Relaxed structures from a DFT study of SiH3SiH2SiH2 adsorbed on Si-terminated TaSi2(10-12) precovered with 15.7 F per nm²

They can include metastable forms and reference structures, such as a clean host or a free molecule. Learned potentials proposed many of the starting structures, and made any amorphous part.

A slab (F24H7Si63Ta27), relaxed in rev-vdW-DF2 with the first 45 atoms held:
121
Lattice="14.3049 0 0 -4.6427 10.6756 0 0 0 27.5" pbc="T T F"
Si 10.787 1.638 6
Si 6.519 2.264 6.038
Si -0.298 5.197 6
Si 9.74 5.822 6.038
Si 2.923 8.755 6
Si -1.344 9.381 6.038
Si 13.721 0.529 6.488
Si 2.636 4.087 6.488
Si 5.857 7.646 6.488
Ta 8.317 0.564 6.88
Si 4.068 1.101 6.86
Ta 11.538 4.123 6.88
Si 7.289 4.66 6.86
Ta 0.454 7.681 6.88
Si 10.509 8.218 6.86
Ta 0.257 3.004 7.31
Ta 3.478 6.563 7.31
Ta 6.698 10.121 7.31
Ta 1.67 0.107 7.74
Ta 4.891 3.665 7.74
Ta 8.112 7.224 7.74
Si 9.069 3.049 7.759
Si -2.015 6.607 7.759
Si 1.205 10.166 7.759
Si 12.182 1.921 8.132
Si 1.098 5.48 8.132
Si 4.319 9.038 8.132
Si 6.761 2.045 8.581
Si 2.493 2.671 8.62
Si 9.981 5.604 8.581
Si 5.714 6.229 8.62
Si -1.103 9.162 8.581
Si 8.935 9.788 8.62
Si 9.695 0.936 9.069
Si -1.389 4.494 9.069
Si 1.831 8.053 9.069
Si 0.042 1.508 9.442
Si 3.263 5.067 9.442
Si 6.483 8.625 9.442
Ta 4.291 0.971 9.461
Ta 7.512 4.53 9.461
Ta 10.733 8.088 9.461
Ta 10.536 3.411 9.891
Ta -0.548 6.97 9.891
Ta 2.672 10.528 9.891
Ta 11.942 0.544 10.328
Si 5.041 3.457 10.303
Ta 0.861 4.087 10.321
Ta 4.062 7.644 10.298
Si 8.281 7.006 10.365
Si -2.827 10.541 10.361
Si 8.159 2.33 10.693
Si 11.377 5.907 10.744
Si 0.291 9.458 10.741
Si 5.969 6.069 11.135
Si 12.784 3.1 11.239
Si 1.711 6.678 11.234
Si 9.182 9.569 11.167
Si 4.93 10.205 11.25
Si 2.733 2.478 11.261
Si 8.917 4.93 11.649
Si 5.662 1.386 11.667
Si -2.189 8.47 11.66
Ta 0.306 1.353 11.968
Ta 3.601 4.994 11.955
Ta 6.744 8.473 11.97
Si -0.808 5.493 12.113
Si 2.432 9.025 12.11
Si 10.22 1.981 12.173
Ta 6.539 3.815 12.321
Ta 3.401 0.262 12.428
Ta 9.815 7.374 12.476
Ta 7.878 0.859 12.785
Si 1.279 4.352 12.912
Ta 11.143 4.458 12.862
Ta 0.049 7.987 12.861
Si 12.283 0.787 12.974
Si 4.473 8.134 13.121
Si 4.127 2.781 13.316
F 0.762 2.871 13.632
F 4.1 6.448 13.561
F 7.195 9.931 13.667
Si 8.403 3.107 14.01
Si 7.054 6.897 13.981
F 6.532 5.275 14.058
F 9.685 9.016 14.118
Si -4.005 10.591 14.058
F 8.658 6.593 14.375
F -2.419 10.178 14.42
Si 11.972 2.55 14.498
F 9.618 4.201 14.485
Si 1.114 6.198 14.482
Si -2.89 6.96 14.536
Si 0.292 10.626 14.489
F 8.91 0.131 14.608
F 6.472 0.635 14.558
F -1.384 7.693 14.609
F 0.776 9.048 14.785
F 11.854 5.398 14.885
Si 4.365 9.253 15.246
F 2.403 6.546 15.395
F 0.164 0.387 15.51
F 10.812 2.042 15.522
F -1.11 2.825 15.504
F 7.886 2.922 15.535
H 2.349 4.132 15.485
F 6.546 7.249 15.464
Si 3.292 2.981 15.58
F 0.131 5.575 15.605
F 4.473 0.29 15.989
H 2.468 1.802 15.966
F 10.862 7.427 15.959
F 3.093 9.159 16.191
F 5.602 9.478 16.209
H 5.707 4.714 16.621
Si 4.919 3.57 17.167
H 5.818 2.422 17.475
H 2.808 5.433 18.591
Si 3.645 4.273 19.013
H 2.762 3.159 19.463
H 4.542 4.681 20.134

A slab (F24H7Si63Ta27), relaxed in rev-vdW-DF2 with the first 45 atoms held:
121
Lattice="14.3049 0 0 -4.6427 10.6756 0 0 0 27.5" pbc="T T F"
Si 10.787 1.638 6
Si 6.519 2.264 6.038
Si -0.298 5.197 6
Si 9.74 5.822 6.038
Si 2.923 8.755 6
Si -1.344 9.381 6.038
Si 13.721 0.529 6.488
Si 2.636 4.087 6.488
Si 5.857 7.646 6.488
Ta 8.317 0.564 6.88
Si 4.068 1.101 6.86
Ta 11.538 4.123 6.88
Si 7.289 4.66 6.86
Ta 0.454 7.681 6.88
Si 10.509 8.218 6.86
Ta 0.257 3.004 7.31
Ta 3.478 6.563 7.31
Ta 6.698 10.121 7.31
Ta 1.67 0.107 7.74
Ta 4.891 3.665 7.74
Ta 8.112 7.224 7.74
Si 9.069 3.049 7.759
Si -2.015 6.607 7.759
Si 1.205 10.166 7.759
Si 12.182 1.921 8.132
Si 1.098 5.48 8.132
Si 4.319 9.038 8.132
Si 6.761 2.045 8.581
Si 2.493 2.671 8.62
Si 9.981 5.604 8.581
Si 5.714 6.229 8.62
Si -1.103 9.162 8.581
Si 8.935 9.788 8.62
Si 9.695 0.936 9.069
Si -1.389 4.494 9.069
Si 1.831 8.053 9.069
Si 0.042 1.508 9.442
Si 3.263 5.067 9.442
Si 6.483 8.625 9.442
Ta 4.291 0.971 9.461
Ta 7.512 4.53 9.461
Ta 10.733 8.088 9.461
Ta 10.536 3.411 9.891
Ta -0.548 6.97 9.891
Ta 2.672 10.528 9.891
Ta 11.943 0.547 10.328
Si 5.038 3.453 10.303
Ta 0.864 4.089 10.323
Ta 4.068 7.641 10.286
Si 8.28 7.003 10.361
Si -2.822 10.54 10.371
Si 8.154 2.32 10.698
Si 11.358 5.902 10.746
Si 0.282 9.485 10.738
Si 5.969 6.068 11.136
Si 12.78 3.096 11.241
Si 1.72 6.693 11.212
Si 9.186 9.575 11.169
Si 4.939 10.207 11.236
Si 2.727 2.472 11.277
Si 8.919 4.929 11.648
Si -2.216 8.452 11.648
Si 5.645 1.379 11.743
Ta 3.596 5.024 11.941
Ta 0.311 1.363 11.971
Ta 6.751 8.474 11.961
Si -0.824 5.444 12.092
Si 2.442 9.002 12.109
Si 10.222 1.988 12.163
Ta 6.541 3.814 12.312
Ta 3.373 0.248 12.471
Ta 9.792 7.376 12.481
Ta 7.909 0.829 12.801
Ta 0.047 7.985 12.806
Si 1.272 4.419 12.92
Ta 11.134 4.447 12.871
Si 12.284 0.809 12.985
Si 4.484 8.185 13.121
Si 4.191 2.85 13.264
F 4.102 6.497 13.547
F 0.747 2.938 13.63
F 7.187 9.937 13.642
Si 8.355 3.078 14.041
Si 7.03 6.875 13.973
Si -4.054 10.568 14.034
F 6.52 5.251 14.054
F 9.579 9.016 14.129
F -2.493 10.023 14.299
F 8.627 6.582 14.392
Si 11.973 2.554 14.524
F 9.591 4.163 14.484
Si -2.916 6.961 14.537
F 6.642 0.107 14.567
F 9.068 0.168 14.606
F 4.259 0.356 14.602
Si 1.166 6.388 14.553
F -1.389 7.65 14.575
Si 0.684 9.715 14.592
F 11.823 5.398 14.895
Si 4.591 9.3 15.25
F 0.238 0.4 15.508
F -1.099 2.833 15.517
F 2.48 6.589 15.454
F 6.477 7.207 15.45
F 10.818 2.071 15.563
F 7.801 2.966 15.56
Si 3.761 3.233 15.589
F 0.199 5.635 15.602
H 2.264 3.24 15.694
H 4.225 4.653 15.675
F 10.863 7.454 15.962
F 5.896 9.569 16.109
F 0.632 9.351 16.152
F 3.411 9.143 16.301
H 5.973 1.327 16.91
H -2.006 10.205 17.055
Si 4.697 1.962 17.343
Si 3.109 0.428 18.145
H 5.008 2.976 18.399
H 1.951 1.203 18.679
H -0.933 10.286 19.239

A slab (F24H7Si63Ta27), relaxed in rev-vdW-DF2 with the first 45 atoms held:
121
Lattice="14.3049 0 0 -4.6427 10.6756 0 0 0 27.5" pbc="T T F"
Si 10.787 1.638 6
Si 6.519 2.264 6.038
Si -0.298 5.197 6
Si 9.74 5.822 6.038
Si 2.923 8.755 6
Si -1.344 9.381 6.038
Si 13.721 0.529 6.488
Si 2.636 4.087 6.488
Si 5.857 7.646 6.488
Ta 8.317 0.564 6.88
Si 4.068 1.101 6.86
Ta 11.538 4.123 6.88
Si 7.289 4.66 6.86
Ta 0.454 7.681 6.88
Si 10.509 8.218 6.86
Ta 0.257 3.004 7.31
Ta 3.478 6.563 7.31
Ta 6.698 10.121 7.31
Ta 1.67 0.107 7.74
Ta 4.891 3.665 7.74
Ta 8.112 7.224 7.74
Si 9.069 3.049 7.759
Si -2.015 6.607 7.759
Si 1.205 10.166 7.759
Si 12.182 1.921 8.132
Si 1.098 5.48 8.132
Si 4.319 9.038 8.132
Si 6.761 2.045 8.581
Si 2.493 2.671 8.62
Si 9.981 5.604 8.581
Si 5.714 6.229 8.62
Si -1.103 9.162 8.581
Si 8.935 9.788 8.62
Si 9.695 0.936 9.069
Si -1.389 4.494 9.069
Si 1.831 8.053 9.069
Si 0.042 1.508 9.442
Si 3.263 5.067 9.442
Si 6.483 8.625 9.442
Ta 4.291 0.971 9.461
Ta 7.512 4.53 9.461
Ta 10.733 8.088 9.461
Ta 10.536 3.411 9.891
Ta -0.548 6.97 9.891
Ta 2.672 10.528 9.891
Ta 11.943 0.547 10.328
Si 5.038 3.452 10.303
Ta 0.864 4.089 10.323
Ta 4.068 7.641 10.287
Si 8.28 7.003 10.361
Si -2.822 10.541 10.371
Si 8.153 2.321 10.697
Si 11.358 5.902 10.746
Si 0.283 9.485 10.738
Si 5.969 6.068 11.136
Si 12.78 3.097 11.241
Si 1.721 6.692 11.212
Si 9.187 9.576 11.169
Si 4.938 10.207 11.236
Si 2.728 2.473 11.278
Si 8.919 4.929 11.647
Si -2.215 8.453 11.647
Si 5.644 1.38 11.742
Ta 3.596 5.023 11.94
Ta 0.311 1.364 11.971
Ta 6.75 8.475 11.961
Si -0.824 5.443 12.092
Si 2.444 9.002 12.109
Si 10.221 1.988 12.162
Ta 6.542 3.814 12.313
Ta 3.372 0.249 12.471
Ta 9.793 7.376 12.48
Ta 7.907 0.831 12.8
Ta 0.048 7.985 12.806
Si 1.272 4.418 12.92
Ta 11.134 4.447 12.871
Si 12.283 0.809 12.983
Si 4.484 8.179 13.121
Si 4.192 2.853 13.267
F 0.748 2.935 13.63
F 4.1 6.493 13.551
F 7.184 9.938 13.642
Si 8.354 3.078 14.042
Si 7.031 6.875 13.974
Si -4.055 10.568 14.034
F 6.519 5.253 14.054
F 9.577 9.016 14.128
F -2.494 10.021 14.298
F 8.628 6.581 14.391
Si 11.974 2.556 14.523
F 9.591 4.163 14.483
Si -2.916 6.962 14.535
F 6.639 0.112 14.565
F 9.067 0.167 14.603
F 4.256 0.36 14.602
Si 1.164 6.385 14.552
F -1.389 7.649 14.574
Si 0.681 9.719 14.589
F 11.821 5.399 14.896
Si 4.585 9.299 15.247
F 0.236 0.399 15.508
F -1.096 2.836 15.513
F 2.478 6.588 15.456
F 6.482 7.207 15.453
F 10.822 2.07 15.563
F 7.801 2.968 15.561
Si 3.767 3.24 15.592
F 0.196 5.633 15.601
H 2.27 3.244 15.706
H 4.231 4.66 15.676
F 10.864 7.456 15.96
F 0.63 9.356 16.149
F 5.89 9.565 16.107
F 3.403 9.146 16.296
H 5.985 1.338 16.91
H -2.001 10.224 17.037
Si 4.706 1.968 17.343
Si 3.127 0.422 18.14
H 5.015 2.981 18.402
H 1.974 1.185 18.703
H -0.904 10.255 19.209

A slab (F24Si60Ta27), relaxed in rev-vdW-DF2 with the first 45 atoms held:
111
Lattice="14.3049 0 0 -4.6427 10.6756 0 0 0 27.5" pbc="T T F"
Si 10.787 1.638 6
Si 6.519 2.264 6.038
Si -0.298 5.197 6
Si 9.74 5.822 6.038
Si 2.923 8.755 6
Si -1.344 9.381 6.038
Si 13.721 0.529 6.488
Si 2.636 4.087 6.488
Si 5.857 7.646 6.488
Ta 8.317 0.564 6.88
Si 4.068 1.101 6.86
Ta 11.538 4.123 6.88
Si 7.289 4.66 6.86
Ta 0.454 7.681 6.88
Si 10.509 8.218 6.86
Ta 0.257 3.004 7.31
Ta 3.478 6.563 7.31
Ta 6.698 10.121 7.31
Ta 1.67 0.107 7.74
Ta 4.891 3.665 7.74
Ta 8.112 7.224 7.74
Si 9.069 3.049 7.759
Si -2.015 6.607 7.759
Si 1.205 10.166 7.759
Si 12.182 1.921 8.132
Si 1.098 5.48 8.132
Si 4.319 9.038 8.132
Si 6.761 2.045 8.581
Si 2.493 2.671 8.62
Si 9.981 5.604 8.581
Si 5.714 6.229 8.62
Si -1.103 9.162 8.581
Si 8.935 9.788 8.62
Si 9.695 0.936 9.069
Si -1.389 4.494 9.069
Si 1.831 8.053 9.069
Si 0.042 1.508 9.442
Si 3.263 5.067 9.442
Si 6.483 8.625 9.442
Ta 4.291 0.971 9.461
Ta 7.512 4.53 9.461
Ta 10.733 8.088 9.461
Ta 10.536 3.411 9.891
Ta -0.548 6.97 9.891
Ta 2.672 10.528 9.891
Ta 11.94 0.547 10.331
Si 5.038 3.442 10.298
Ta 0.856 4.088 10.319
Ta 4.06 7.652 10.304
Si 8.28 7.003 10.366
Si -2.83 10.535 10.361
Si 8.159 2.336 10.7
Si 11.374 5.906 10.747
Si 0.279 9.466 10.763
Si 5.97 6.071 11.127
Si 2.725 2.463 11.187
Si 12.781 3.099 11.243
Si 1.71 6.68 11.231
Si 9.184 9.571 11.167
Si 4.933 10.207 11.254
Si 8.914 4.927 11.648
Si 5.668 1.406 11.657
Si -2.181 8.468 11.668
Ta 0.313 1.354 11.969
Ta 3.595 4.982 11.994
Ta 6.746 8.472 11.965
Si -0.81 5.503 12.123
Si 2.426 9.029 12.124
Si 10.222 1.974 12.173
Ta 6.523 3.829 12.321
Ta 3.392 0.291 12.432
Ta 9.816 7.377 12.476
Ta 7.884 0.859 12.791
Si 1.262 4.331 12.894
Ta 11.134 4.452 12.865
Ta 0.062 8 12.897
Si 12.297 0.772 12.979
Si 4.478 8.153 13.114
Si 4.107 2.713 13.197
F 4.086 6.46 13.542
F 0.752 2.875 13.646
F 7.199 9.921 13.67
Si 8.359 3.104 14.035
Si 7.051 6.901 13.983
F 6.507 5.289 14.061
F 9.684 9.024 14.119
Si -3.978 10.591 14.062
F 8.653 6.585 14.367
F -2.409 10.13 14.424
Si 4.877 0.061 14.521
Si 11.945 2.524 14.498
F 9.602 4.176 14.482
Si 1.15 6.193 14.516
Si -2.9 6.942 14.541
F 8.882 0.123 14.63
F 6.451 0.651 14.559
F -1.384 7.649 14.617
F 0.639 9.138 14.85
F 11.832 5.374 14.886
Si 4.328 9.237 15.245
F 2.463 6.336 15.441
F 0.207 0.415 15.505
F 10.773 2.018 15.508
F -1.15 2.814 15.511
F 7.808 2.977 15.549
F 6.556 7.276 15.461
F 0.139 5.497 15.566
F 4.389 0.518 15.971
F 10.85 7.413 15.961
F 3.017 9.09 16.124
F 5.525 9.451 16.256
